First-principles data

* ZnCa3 (Pm-3m, #221), using the Ca3Mg cell parameters: r2SCAN+SOC (remark: doubtful) mean Fermi speed 3.566 10⁵ m/s
* SnAg2Mg (P4/mmm, #123): DFT (PBEsol) (remark: doubtful) mean Fermi speed 10.19 10⁵ m/s
* CaSi2 (P6/mmm, #191), using the BaSi2 cell parameters: hybrid DFT (HSE06) (remark: doubtful) mean Fermi speed 8.080 10⁵ m/s
* AgRuW2 (Cmmm, #65): hybrid DFT (HSE06) (remark: doubtful) mean Fermi speed 6.243 10⁵ m/s
* Al2NbMo (P4/mmm, #123), using the TiNbAl2 cell parameters: DFT (PBEsol) (remark: doubtful) mean Fermi speed 4.747 10⁵ m/s
* Mg2GeSi (Amm2, #38): DFT (r2SCAN) (remark: doubtful) mean Fermi speed 7.430 10⁵ m/s
* CuAg3 (Pm-3m, #221): vdW-DF3-opt1 (remark: doubtful) mean Fermi speed 9.868 10⁵ m/s
* Ga2Si (C2/m, #12): DFT (LDA) (remark: doubtful) mean Fermi speed 12.31 10⁵ m/s
* hexagonal close-packed Al, +1.6% strain along [0001], no Poisson relaxation: hybrid DFT (HSE06) mean Fermi speed 16.46 10⁵ m/s, uniaxial stress (tension positive) 2.578 GPa
* AgMo (P21/m, #11): hybrid DFT (HSE06) (remark: doubtful) mean Fermi speed 5.977 10⁵ m/s
* YGe3 (Pm-3m, #221): WC (remark: doubtful) mean Fermi speed 7.381 10⁵ m/s
* Cd2ScGe (P4/mmm), on the lattice of Mg2ScGe: MS0 (remark: doubtful) mean Fermi speed 7.760 10⁵ m/s
* CuIrW2 (Cmmm, #65): DFT (LDA) (remark: doubtful) mean Fermi speed 4.497 10⁵ m/s
* AgYSn2 (P4/mmm): hybrid DFT (HSE06) (remark: doubtful) mean Fermi speed 7.774 10⁵ m/s
* CuSr2Ba (P4mm, #99): OFR2 (remark: doubtful) mean Fermi speed 2.617 10⁵ m/s
* LuLaC2 (R-3m): vdW-DF-C09 (remark: doubtful) mean Fermi speed 2.951 10⁵ m/s
* InAgTiZr (P4mm, #99), using the ZrTiCuIn cell parameters: hybrid DFT (HSE06) (remark: doubtful) mean Fermi speed 3.703 10⁵ m/s
* IrMnHf2 (Fm-3m, #225): r2SCAN-L (remark: doubtful) mean Fermi speed 3.645 10⁵ m/s
* Cd3Pt (P4/mmm, #123), using the PtAu3 cell parameters: BEEF-vdW (remark: doubtful) mean Fermi speed 8.719 10⁵ m/s
* GaCu2Si (P4/mmm, #123), using the Ni2GaSi cell parameters: DFT (LDA) (remark: doubtful) mean Fermi speed 8.793 10⁵ m/s
* CuLiBa2 (P4/mmm, #123): DFT (LDA) (remark: doubtful) mean Fermi speed 3.378 10⁵ m/s
* InYSn2 (P4/mmm): DFT (LDA) (remark: doubtful) mean Fermi speed 7.475 10⁵ m/s
* ZnNiPtTi (I-4m2, #119): vdW-DF-cx mean Fermi speed 1.763 10⁵ m/s
* Y2TeSe (R3m), -1.5% uniaxial strain along [11-20]: BEEF-vdW (remark: doubtful) mean Fermi speed 2.854 10⁵ m/s